DFT results

[AM05] scheelite lutetium vanadate (remark: doubtful: it includes the strain energy of another functional's geometry): energy of formation = -3.0 eV per atom
[BEEF-vdW] Zr2BN in Cmcm (remark: doubtful: it includes the strain energy of another functional's geometry): energy of formation = -1.2 eV per atom
[DFT-HSE06] Au4Al in P2_13 (remark: doubtful: it includes the strain energy of another functional's geometry): energy of formation = -0.2 eV per atom
[vdW-DF3-opt2] niobium diphosphide in C2/m (remark: doubtful: it includes the strain energy of another functional's geometry): energy of formation = -0.8 eV per atom
[SOGGA] Pd2NiAu3Sn6 in C2/m (remark: doubtful: it includes the strain energy of another functional's geometry): energy of formation = -0.4 eV per atom
[SOGGA] Y5PdCu4 in P4/mmm (remark: doubtful: it includes the strain energy of another functional's geometry): energy of formation = -0.3 eV per atom
[SevenNet-l3i5+D3(BJ) (machine-learned potential)] NaPSe3 in C2/m (remark: doubtful: it relaxed to a cell whose proportions differ from the given one's by over 8%): energy of formation = -0.4 eV per atom
[DFT-r2SCAN] AgInSe2 in P3m1: energy of formation = -0.4 eV per atom [experimental value: AgInSe2 (I-42d): formation enthalpy -241.8 kJ/mol]
[DFT-PBEsol] Ag5Al2 in I4/mmm: energy of formation = -0.1 eV per atom
[DFT-r2SCAN] Li3VO4 in P2/c: energy of formation = -2.5 eV per atom
[DFT-r2SCAN] Cu4Zn2SnGeSeS3Te4 in Cm: energy of formation = -0.3 eV per atom
[PET-MAD-S 1.6 (machine-learned potential)] SrIrIn4 in Pmma: energy of formation = -0.5 eV per atom
[DFT-PBEsol] Ca4Ag3Bi in R-3m: energy of formation = -0.5 eV per atom
[DFT-r2SCAN] Mo8Cr in I4/mmm: energy of formation = 0.1 eV per atom
[DFT-PBEsol] Mn2Rh3Si in Cmmm: energy of formation = -0.4 eV per atom
[DFT-HSE06] Ti8V4PdAu3 in Cm (remark: doubtful: it includes the strain energy of another functional's geometry): energy of formation = -0.3 eV per atom
[r2SCAN-L] ZrTiTe3 in P2_1/m (remark: doubtful: it includes the strain energy of another functional's geometry): energy of formation = -0.9 eV per atom
[TM] RbKPt2O4 in Amm2 (remark: doubtful: it includes the strain energy of another functional's geometry): energy of formation = -0.9 eV per atom
[DFT-PBEsol] SnSO in P2_13: energy of formation = -0.9 eV per atom
[vdW-DF3-opt1] In3Se in R-3m (remark: doubtful: it includes the strain energy of another functional's geometry): energy of formation = -0.2 eV per atom
[DFT-PBEsol] Mg5Pt6In in Immm: energy of formation = -0.8 eV per atom
[MACE-MPA-0 (machine-learned potential)] LaAuCu2 in R3m: energy of formation = -0.4 eV per atom
[DFT-HSE06] Au4In5Sn3 in I-42m: energy of formation = -0.2 eV per atom
[PET-OMat-S (machine-learned potential)] Y4BS3 in Cmmm: energy of formation = -1.7 eV per atom
[r2SCAN+SOC] Pd5Au2Cu in I4/mmm: energy of formation = -0.1 eV per atom
[DFT-PBEsol] BaAl2Si2 in I4/mmm: energy of formation = -0.3 eV per atom
[PET-MAD-S 1.6 (machine-learned potential)] Ba2SrPd in Immm: energy of formation = -0.4 eV per atom
[DFT-HSE06] Cs3CrF6 in Fm-3m: energy of formation = -3.0 eV per atom
[DFT-HSE06] Mn2Fe3Ni2 in C2/m (remark: not the ground state; doubtful: it includes the strain energy of another functional's geometry): energy of formation = 0.5 eV per atom
[DFT (LDA)] P2Se3 in C2/m (remark: doubtful: it includes the strain energy of another functional's geometry): energy of formation = 0.0 eV per atom
[optB88-vdW] Ta2MoAl8Ni in P3m1 (remark: doubtful: it includes the strain energy of another functional's geometry): energy of formation = -0.2 eV per atom
[PET-MAD-S 1.6 (machine-learned potential)] AsP2S6 in P-31m (remark: doubtful: it includes the strain energy of another functional's geometry): energy of formation = -0.1 eV per atom